Simulation summary

Calculations on an arsenic dopant on a hafnium site in baddeleyite-type HfO2 (M_tot = 0 μ_B at q = +1, M_tot = 1 μ_B at q = 0) with r2SCAN (remark: one charge is never the lowest (negative U); the host also self-traps holes; such energies were too low in their lab check) yield a vertical transition energy for radiative hole capture, initial charge state 0 of 0.19 eV and a vertical photoionisation energy for hole release from charge state +1 of 3.95 eV.